DFT results

compound, symmetry, method, valence spin splitting [meV], valence spin splitting coefficient α [eV Å], conduction spin splitting [meV], conduction spin splitting coefficient α [eV Å]
RbCu2AuS2, C2/m, r2SCAN with spin–orbit coupling, 0.00, 0.00, 0.00, 0.00
GaN, P42/mnm, r2SCAN with spin–orbit coupling, 0.00, 0.00, 0.00, 0.00